According to PBEsol+D3, SiC [Pmma] has a D(E) averaged from about 0.2 eV below to about 0.2 eV above E_F of 0.141 states/eV per atom.

At the DFT-r2SCAN level, a Cs5Sr2Sb3(100) slab [I4/mmm] (film 5.9 angstroms in thickness) shows a theoretical E_g (direct) of 0.666 eV.

According to r2SCAN+rVV10, HfSn3Se2S6 [C2/m] has a formation energy per atom of -0.81 eV/atom.

According to DFT-PBE, an AlB2P2Sb(11-20) slab [P3m1] (film 7.2 angstroms in thickness) has a mean distance to the closest neighbouring atom of 2.056 Å, a slab thickness d between the centres of the outermost atoms of 6.319 Å and a shortest interatomic distance d_min of 1.909 Å.

At the DFT (LDA) level, Zn2STe [P3m1] shows a theoretical largest gap near E_F of 0.259 eV and a theoretical energy gap between occupied and unoccupied states of 0.259 eV. In the lab, ZnS0.5Te0.5 (alloy) shows a band gap of 2.36 eV.

At the rSCAN level, Mg substituting for Al in AlN [Fm-3m] (1 in 16) shows a theoretical largest gap near E_F of 5.240 eV and a theoretical energy gap between occupied and unoccupied states of 0.000 eV. Experiment gives undoped AlN (wurtzite, P63mc) a band gap of 6.2 eV (298 K).

At the DFT-PBE level, the (10-10) surface of TaAl [R-3m] (5.1 Å film) shows an E_vac − E_F of 4.14 eV.

According to DFT-r2SCAN, the (110) surface of GdO [F-43m] (5.7 Å film) (remark: not the ground state; doubtful: it includes the strain energy of another functional's geometry) has a γ_surf of 0.73 J/m².

According to DFT (LDA), a neutral C interstitial in Si6CGe5 [P3m1] (36-site supercell, all Δμ = 0 relative to the elemental phases) (remark: doubtful: it includes the strain energy of another functional's geometry) has a defect formation enthalpy ΔH_f of 3.50 eV.

According to DFT-PBEsol, Li3Al2GaO6 [C2/m] has a longitudinal sound velocity v_l (polycrystalline) of 8.274 km s⁻¹, a transverse wave speed c_T in a polycrystalline solid of 4.940 km s⁻¹ and a Debye temperature from elastic constants of 803.1 K.

At the PBE+D3(BJ) level, Te substituting for Se (site 5 of 6) in Sb4S3Se3 [Pm] (1 in 12) shows a ΔE_sub of 0.45 eV.

At the DFT-PBEsol level, a Ga atom occupying a Sn lattice site (site 3 of 3) in Ge5Sn3 [Pm] (x_Ga = 16.7%) shows a D(E) averaged from about 0.4 eV below to about 0.4 eV above E_F of 0.158 states/eV per atom.

At the DFT-PBEsol level, BaSrZr2O6 [Pmm2] shows a maximum zone-centre vibrational frequency of the computational cell of 791.9 1/cm.

At the DFT-PBE level, a Nb2Se3(010) slab [P21/m] (film 6.9 angstroms in thickness) shows a D(E) averaged from about 0.2 eV below to about 0.2 eV above E_F of 0.459 states/eV per atom.

At the MACE-MPA-0 (machine-learned potential) level, the (10-10) surface of LuSc2N3 [P-3m1] (11.2 Å film) shows a γ_surf of 2.60 J/m².

According to DFT-PBEsol, Cd3S2Se [P3m1] has a lattice constant a of 4.187 Å and a lattice parameter c of 20.49 Å.

According to PET-MAD-S 1.6 (machine-learned potential), a neutral missing N atom in osbornite (TiN) (Ti-rich environment, 32 atoms per supercell) has a defect formation enthalpy ΔH_f of -1.38 eV.

At the DFT-PBE level, InGaAs2 [P3m1] shows a V/N of 26.7 Å³/atom.

At the PET-OMat-S (machine-learned potential) level, a neutral missing Pt atom in PtCu5 [Cmmm] (Pt-rich environment, 36 atoms per supercell) shows a defect formation enthalpy ΔH_f of 1.67 eV.

According to SevenNet-l3i5 (machine-learned potential), Co2NiSi6 [I4/mmm] has a V/N of 12.9 Å³/atom.

According to PBE0@PBE, neutral Mg on the Zn site (site 1 of 4) in MgZn4O5 [Cm] (simulation box of 30 atoms) has a theoretical largest gap near E_F of 3.691 eV and a theoretical energy gap between occupied and unoccupied states of 3.691 eV. As measured, Zn0.8Mg0.2O (alloy, wurtzite, P63mc) has an optical gap of 3.75 eV (film, 300 K, nominal composition, Mg fraction 0.1725 by EDX, Tauc plot of absorption).

At the r2SCAN+SOC level, a La2Al2I(11-20) slab [P63/mmc] (film 4.4 angstroms in thickness) shows a theoretical E_g of 0.00 eV.

According to DFT-PBE, a ZrTa4C5(010) slab [Immm] (film 9.0 angstroms in thickness) has a D(E) averaged from about 0.2 eV below to about 0.2 eV above E_F of 0.304 states/eV per atom.

At the DFT-PBEsol level, a tetragonal scheelite BiVO4(001) slab (film 11.6 angstroms in thickness) shows an IP of 7.22 eV.